Task: estimate the scalar-relativistic r²SCAN result for a two-atom system of uncharged B and Br in free space (lowest electronic state found, the interaction energy over the bare nuclei's repulsion) (remark: not checked against measurements).
Answer: screening function of the repulsive pair potential at 0.4 Å 0.120, screening function of the repulsive pair potential at 0.45 Å 0.0974, screening function of the repulsive pair potential at 0.5 Å 0.0797, screening function of the repulsive pair potential at 0.6 Å 0.0551, screening function of the repulsive pair potential at 0.7 Å 0.0398 and screening function of the repulsive pair potential at 0.8 Å 0.0291

Task: estimate the r²SCAN ΔSCF on r²SCAN+rVV10 geometries result for an F atom (bonded to 2 Mo of the surface; F-surface Mo 2.08 to 2.20 Å) of reacted NF3 (split into N (on Mo) and 3 × F (on Mo)) on O(2×1)/Mo(110) with threefold-hollow adsorption at θ_O = 0.5 (coverage 0.89 per nm²) (remark: its lab check passed, but had no case like this; other products may be lower).
Answer: F 1s core-level binding energy relative to E_F (calibrated against one experimental peak) 683.45 eV

Q: What does r2SCAN meta-GGA give for an O atom (bonded to 2 In, 1 Ga and 1 Zn; 3.83 Å from the defect) at an O vacancy holding one H (charge -1; as H on metal; the missing O was bonded to 2 In and 1 Ga; nearest metals Ga at 1.8 Å, In at 2.2 Å, In at 2.5 Å, Ga at 3.2 Å and In at 3.5 Å) in low-density amorphous InGaZnO4 (5.24 g/cm³) (remark: such values missed their lab check; a learned potential made the glass; metals trap two of the electrons, and in HSE06 such forms are almost never as stable as charge +1; includes a lasting rearrangement of the glass)?
A: The C_Q (e²qQ/h) of ¹⁷O is -2.73 MHz and the quadrupolar asymmetry is 0.70.

Task: estimate the optB88-vdW//rev-vdW-DF2 result for CH3N(C)CH3/CoAl(110) with mixed Al/Co termination (remark: the same calculation in rev-vdW-DF2 missed its lab check).
Answer: ΔE_f (vs. CH4(g), NH3(g), H2(g)) 2.00 eV

Q: What does r²SCAN+rVV10 give for a parallel PtSe2 (top)/ZrS2 (bottom) bilayer along the AbC AbC → AbC BcA sliding path (sites lettered from the bottom, anions in capitals, strained to a common lattice) (remark: not checked against measurements)?
A: The sliding barrier (out of AbC AbC stacking) is 24.87 meV per unit cell, the sliding barrier per area (out of AbC AbC stacking) is 2.118 meV/Å², the sliding barrier (out of AbC BcA stacking) is 8.82 meV per unit cell and the peak interlayer shear stress (out of AbC AbC stacking) is 459 MPa.

Q: What does r²SCAN+rVV10//rev-vdW-DF2 give for SiCl2SiCl3* → SiCl3* + SiCl2* on the Si-terminated ZrSi2(021) surface (c < a < b) (remark: not checked against measurements)?
A: The reaction energy for separately adsorbed reactants and products is -0.92 eV.

Q: What does optB88-vdW//r²SCAN+rVV10 give for the reaction O-H* + BCl3 → O-BCl2* + HCl on amorphous SiO2 with 4.1 OH per nm² (1.45 nm² cell) (remark: not checked against measurements; one patch of a glass that a learned potential made; the slab has a lower form)?
A: The ΔE, separated reactants → adsorbed products is -0.88 eV, the ΔE_r for non-interacting reactants going to non-interacting products is -0.50 eV and the E_des of the gaseous product is 0.38 eV.

Task: estimate the a collision-limit estimate on ωB97M(2)//PBE0-D3(BJ) result for the gas-phase reaction AsH2(iPr) → AsH2 + iPr (remark: not checked against measurements).
Answer: log10 of an upper bound on the high-pressure rate constant in s⁻¹ at 200 °C -8.9, log10 of an upper bound on the high-pressure rate constant in s⁻¹ at 300 °C -4.1 and log10 of an upper bound on the high-pressure rate constant in s⁻¹ at 400 °C -0.8

Task: estimate the harmonic transition-state theory on RPBE//rev-vdW-DF2 result for the formation of CH2NH2* and H* from adsorbed CH3NH2 on (010)-oriented ScSi with Sc/Si surface termination (Miller indices for c < a < b) (remark: the program warned about an electronic state).
Answer: log10(k_1/s⁻¹), forward step, T = 200 °C -1.3, log10(k_1/s⁻¹), forward step, T = 300 °C 1.0 and log10(k_1/s⁻¹), forward step, T = 400 °C 2.6

Q: What does ωB97M-V/SMD//B3LYP-D4 give for aqueous Y-O scission with the HF/H3O⁺ pair as the etchant (YF2(H2O)-OY(OH)2(H2O) cluster for Y2O3) (3 further explicit waters, etchant at 1 mol/L, its parts already together, a path on which the metal first binds the new group) (remark: this method missed its lab check; the metal has fewer neighbors than in many solids, so may react far more easily than its film; the metal may hold too few waters; ωB97M-V's barriers on metals are below measured ones; forms with a further bridge, which can be much lower, were left out)?
A: The ΔG‡ at 25 °C (maximum rise in G from the reactants or any prior minimum) is 42.4 kJ/mol and the base-10 logarithm of the per-bond Eyring rate in s⁻¹ at 25 °C and a pre-associated etchant concentration of 1 mol L⁻¹ is 5.4.

Task: estimate the DFT-LDA result for gallium- and vanadium-doped TiO2 anatase (1 Ga and 1 V in place of titanium in 8 formula units) (lowest arrangement found, stress-free) (remark: the same calculation in r2SCAN+rVV10 missed its lab check; these methods wrongly put other TiO2 phases below rutile).
Answer: ΔE vs. rutile 2.5 meV per formula unit

Q: What does r²SCAN+rVV10 give for the ligand transfer F* + SiCl4 → Cl* + SiFCl3, which hands Cl to a top La atom (originally bonded to 9 F; already with 2 Cl in place of as many F) on LaF3(0001) (1.33 nm² cell) (remark: other bonds change too)?
A: The chlorine-lanthanum distance in the transition-state geometry, for the bond that forms is 3.20 Å, the silicon-fluorine distance in the transition-state geometry, for the bond that forms is 1.66 Å, the r(Si-Cl) at the TS, bond broken is 2.44 Å, the r‡(F-La), shorter of two cleaved bonds is 2.49 Å, the F–La distance at the saddle point, longer of two bonds broken by the reaction is 3.33 Å and the ω_imag at the TS, lower bound on its absolute value is 52 cm⁻¹.

Task: estimate the RPBE ΔSCF on r²SCAN+rVV10 geometries result for an F atom (bonded to C; one of 4 alike) of gaseous tetrafluoroethylene (C2F4) (isolated molecule).
Answer: binding energy E_b of the fluorine 1s level with respect to the vacuum level on a scale anchored to one measured peak 694.69 eV and F 1s binding energy shift relative to F bonded to H in gas-phase HF 0.38 eV

Q: What does transition-state theory on r²SCAN+rVV10 give for the reaction [C4H7O]* + Ru(tmm)(CO)3 → [C4H7O]Ru(tmm)(CO)2* + CO (Ru(tmm)(CO)3 = tricarbonyl(trimethylenemethane)ruthenium) at a full inhibitor layer of butanal (bound by butanal → C4H7O* + ½ H2; 3.8 per nm²) on clean Ru(0001) surface (1.57 nm² cell, gas at 10 Pa) (remark: not checked against measurements; from a constrained structure, not a true saddle; with estimated vibrations)?
A: The log10 of the site-normalised net rate (s⁻¹) at 150 °C, parallel reactions not considered is -21.7, the log10 of the site-normalised net rate (s⁻¹) at 250 °C, parallel reactions not considered is -17.8 and the log10 of the site-normalised net rate (s⁻¹) at 350 °C, parallel reactions not considered is -15.1.

Q: What does r²SCAN with semicore states give for an O atom (bonded to 3 In and 1 Ga at 1.92 to 2.42 Å) (the lower in coupling of 2 such) in amorphous In-Ga oxide (In:Ga = 3:1) (defect-free, quenched sample 3) (remark: such values missed their lab check; a learned potential made the glass)?
A: The C_Q (e²qQ/h) of ¹⁷O is -2.48 MHz.

Q: What does PBE0-D3(BJ)//ωB97X-D3(BJ) give for the ionizing collision of an electron with a free CoBr(CO)2 molecule producing Co(CO)2 + Br⁺ + 2e (remark: not checked against measurements; the double hybrid and the other functionals disagree)?
A: The 0 K thermochemical limit for the reaction is 15.15 eV.